Computed values

ωB97M-V/SMD//B3LYP-D4 gives the aqueous cleavage of the Ge-Si bond of Ge(OH)2-Si on an edge of a ten-atom cage cut from silicon and capped with H, as on a (100) face, with Si elsewhere (a cluster model of SiGe) by HF (3 further explicit waters, etchant at 1 mol/L, associative path) (remark: this method missed its lab check; no saddle was found, so a constrained structure stands in for it) an electronic energy of the second transition state relative to the separated reactants (Ge-Si breaks) of 63.8 kJ/mol.

ωB97M-V/SMD//B3LYP-D4 gives the aqueous reaction of OH⁻ and N(CH3)4⁺ with Si(NH2)3-N(SiH3)2 (a model cluster for Si3N4) that breaks the Si–N bond (3 further explicit waters, etchant at 1 mol/L, its parts already together, associative path) (remark: this method missed its lab check; no saddle was found, so a constrained structure stands in for it) an electronic energy of the second transition state relative to the separated reactants (Si-N breaks) of -20.2 kJ/mol.

ωB97M-V/SMD//B3LYP-D4 gives aqueous Sn–N bond cleavage by HF and H3O⁺ in the Sn(OH)3-NHSn(OH)3 cluster model of an oxidized tin nitride surface (3 further explicit waters, etchant at 1 mol/L, its parts already together, a path on which the metal first binds the new group) (remark: this method missed its lab check; includes the metal's uptake of water; the metal may hold too few waters; forms with a further bridge, which can be much lower, were left out) an electronic energy of the second transition state relative to the separated reactants (Sn-N breaks and H transfer) of -182.4 kJ/mol.